r2SCAN gives cubic Ba3MnSe4 [I-43m, no. 217] a site magnetic moment (max.) of 4.36 Bohr magnetons, a magnetization of 0.00 T and an energetic preference for ferromagnetism over the lowest-lying alternative ordering of -2 meV per magnetic atom.

r²SCAN+U gives tetragonal CsNiO2 [I-42d, no. 122] a site magnetic moment (max.) of 1.79 Bohr magnetons, a magnetization of 0.00 T and an energetic preference for ferromagnetism over the lowest-lying alternative ordering of -278.9 meV per magnetic atom.

r²SCAN+rVV10 predicts that monoclinic GdI2Br [C2/m, no. 12] has a site magnetic moment (max.) of 6.98 Bohr magnetons, a magnetization of 0.00 T and an energetic preference for ferromagnetism over the lowest-lying alternative ordering of -1 meV per magnetic atom.

r2SCAN predicts that monoclinic KEuPdO3 [C2/m, no. 12] (remark: the magnetic order is undecided) has a site magnetic moment (max.) of 6.05 Bohr magnetons, a magnetization of 0.77 T and an energetic preference for ferromagnetism over the lowest-lying alternative ordering of 0.0 meV per magnetic atom.